First-principles data

- Pd2CuSn (I4/mmm), -4.5% biaxial strain in the (010) plane: WC near-Fermi-level density of states (DOS, window half-width ≈ 0.2 eV) 0.332 states/eV per atom, average vF 9.254 10⁵ m/s